With r2SCAN+rVV10, we obtain for the orthorhombic ThN2H2 (001) surface (Pnma) a surface energy of 0.84 J/m².

With r2SCAN+rVV10, we obtain for tetragonal Ru2CaAs2 (I4/mmm) a volume per atom of 17.9 A^3/atom.

Calculations on orthorhombic LaBaLi2Ge3 (Cmcm) with PBE yield a volume per atom of 23.9 A^3/atom.

Calculations on tetragonal BeNiYC (P4/nmm) with r2SCAN yield a formation enthalpy of -0.25 eV atom⁻¹.

Calculations on the orthorhombic NiZr2 (111) surface (Cmcm) (treated as non-magnetic) with r2SCAN yield a surface energy of 1.70 J/m².

With r2SCAN, we obtain for the tetragonal Ir2CsB2 (001) surface (I4/mmm) (same orientation, cut at a different position) a surface energy of 0.65 J/m².

With r2SCAN+rVV10, we obtain for SrLaGa (Cmcm) a volume per atom of 36.5 A^3/atom.

With our DFT code (PBE), we obtain for the AlP/Si heterojunction with cation–Si interface bonds and +0% strain in the Si (remark: positive if it keeps its carrier in the second material) a VBM offset of 1.27 eV and a conduction band offset (CBO) of -0.317 eV.

Calculations on 21 um 3C-BN with 2E15/cm3 doping with VASP (PBE) (remark: an upper limit) yield a log10 of the tunneling current at the breakdown voltage of -20 A/cm².

With PBE, we obtain for the cubic AuBa (211) surface (Pm-3m) a surface energy of 0.42 J/m².

Calculations on the rhombohedral Mo2SrN3 (0001) surface (R3m) with r2SCAN+rVV10 yield a surface energy of 1.06 J/m².

With r2SCAN, we obtain for monoclinic Rh2NiSb3Te3 (P2_1/c) a calculated energy gap of 0.00 eV.

Calculations on tetragonal BaHI (P4/nmm) with HSE06 yield a calculated energy gap of 3.66 eV.

With r2SCAN, we obtain for monoclinic MgBi2S4 (C2/m) a formation enthalpy of -0.78 eV atom⁻¹.

With our DFT code (r2SCAN), we obtain for B impurity in the Si(001) surface at As chemical potential Δμ = −0.03 eV a γ_surf of 0.436 J/m², a Δμ at which the surface clears of -0.972 eV, an average surface stress τ_avg of 1.92 N/m, a distance to the nearest phase transition of 0.94 eV and a segregation energy E_seg of 0.464 eV.

Calculations on ZnTe, doped with 10^18.3 cm⁻³ N, grown at 1000 °C with anion share 0.45 and 10^−1 bar of hydrogen, annealed at 500 °C with VASP (PBEsol) (remark: in holes, at the solubility limit) yield a log10 of the doping limit in cm⁻³ of 18.81.